Relaxed structures from a DFT study of a free-standing 1.25 nm thick (101) film of IrSi (Pnma); 18 atomic layers, both faces Ir-terminated and cut 0.21 Å above the next Si layer

They can include metastable forms, forms that only their symmetry keeps from distorting, and reference structures, such as a clean host or a free molecule. Many lattices were held, and may come from another functional.

A film (12 Ir and 12 Si atoms), relaxed in PBEsol:
24
Lattice="3.2566 0 0 0 8.3786 0 0 0 25.8" pbc="T T F"
Ir 2.442 4.223 7.642
Ir 0.814 0.031 7.667
Si 2.442 1.796 7.699
Si 2.442 6.575 8.182
Si 0.814 4.58 9.243
Si 0.814 0.976 9.81
Ir 2.442 2.729 9.992
Ir 0.814 6.893 10.011
Ir 2.442 0.462 11.674
Ir 0.814 4.63 11.692
Si 2.442 6.398 11.876
Si 2.442 2.809 12.415
Si 0.814 0.866 13.385
Si 0.814 5.656 13.924
Ir 0.814 3.213 14.126
Ir 2.442 7.424 14.108
Ir 0.814 0.946 15.808
Ir 2.442 5.16 15.789
Si 2.442 2.699 15.99
Si 2.442 7.473 16.557
Si 0.814 5.478 17.618
Si 0.814 1.879 18.101
Ir 2.442 3.644 18.133
Ir 0.814 7.831 18.158

A film (12 Ir and 12 Si atoms, net moment 0.4 μB), relaxed in r2SCAN:
24
Lattice="3.2566 0 0 0 8.3786 0 0 0 25.8" pbc="T T F"
Ir 0.814 0.038 7.633
Ir 2.442 4.22 7.624
Si 2.442 1.794 7.68
Si 2.442 6.573 8.169
Si 0.814 4.581 9.218
Si 0.814 0.977 9.785
Ir 2.442 2.717 9.979
Ir 0.814 6.895 9.984
Ir 2.442 0.461 11.68
Ir 0.814 4.642 11.679
Si 2.442 6.398 11.879
Si 2.442 2.806 12.413
Si 0.814 0.868 13.387
Si 0.814 5.655 13.921
Ir 0.814 3.214 14.12
Ir 2.442 7.411 14.121
Ir 0.814 0.958 15.821
Ir 2.442 5.158 15.816
Si 2.442 2.698 16.015
Si 2.442 7.472 16.582
Si 0.814 5.48 17.631
Si 0.814 1.881 18.12
Ir 2.442 3.637 18.167
Ir 0.814 7.834 18.176
